Simulation summary

Rh(acac)(cod) adsorbed on Rh(111) precovered with 15.9 Zn per nm², 1.57 nm² cell, acac: acetylacetonate, cod: 1,5-cyclooctadiene by optB88-vdW//rev-vdW-DF2 (remark: the same calculation in rev-vdW-DF2 missed its lab check on clean surfaces) => surface binding energy of the adsorbate, Eb (negative if bound) -1.08 eV